Calculated properties

| crystal | system | theory | remark | computed mean energy of the lowest minority-spin impurity band in the gap (above the valence band edge) [eV] | computed bottom of the lowest minority-spin impurity band in the gap (above the valence band edge) [eV] | computed top of the lowest minority-spin impurity band in the gap (above the valence band edge) [eV] | fractional occupancy of the lowest in-gap impurity band in the minority spin channel [%] | share on Ga of the lowest minority-spin impurity band in the gap [%] | weight of the lowest minority-spin in-gap impurity band on the atoms neighboring Ga [%] |
|---|---|---|---|---|---|---|---|---|---|
| 3C-SiC (F-43m) with Ga on 3.12% of the C sites (1.5×10²¹ cm⁻³) | periodic array of neutral dopants, at the undoped r2SCAN lattice, no spin-orbit coupling | DFT-r2SCAN | not checked against measurements; the valence band edge is ill-defined | 0.83 | 0.66 | 1.31 | 96 | 31 | 27 |